First-principles data

formula, symmetry, case, functional, remark, result
hexagonal Zr5Zn, No. 189, shear strain of +2.25% between the [1-100] and [11-20] directions, HSE06, -, density of states within about 0.2 eV of the Fermi level 0.544 states/eV per atom; energy relative to the unstrained cell 1.913 meV/atom; shear stress 1.244 GPa
monoclinic BaZrSiO5, No. 15, -, vdW-DF, -, electron effective mass 1.13 electron masses
tetragonal YMn2Si2, No. 139, constrained to the ScMn2Si2 lattice, HSE06, doubtful, lowest optical phonon at the zone centre (negative if imaginary) 177.9 cm⁻¹
Ta3Ge4Si2, C222, -, LDA, doubtful: it includes the strain energy of another functional's geometry, formation energy -0.36 eV per atom
tetragonal TaPt2Al, No. 123, -, vdW-DF3-opt1, -, elastic constant C13 214.9 GPa; elastic constant C33 271.7 GPa; elastic constant C44 125.0 GPa; Poisson's ratio (Hill average) 0.368; longitudinal speed of sound in a polycrystal 4.402 km/s; transverse speed of sound in a polycrystal 2.013 km/s
cubic Rh3Ir, No. 221, +1.5% uniaxial strain parallel to [001], HSE06, -, volume 13.7 Å³ per atom
tetragonal IrPt4, No. 87, +2% uniaxial strain parallel to [110], MS-PBEl, -, volume 14.8 Å³ per atom
monoclinic Ca4ClF7, No. 6, -, mBEEF, -, formation energy -3.93 eV per atom